DFT results

- tetragonal BaCaZn (P4/mmm): HSE06 electronic density of states near the Fermi level (within about 0.2 eV) 0.702 states/eV per atom
- HfTiN (P3m1), (11-20) surface, 9.3 Å film: r²SCAN+SOC electronic density of states near the Fermi level (within about 0.2 eV) 0.693 states/eV per atom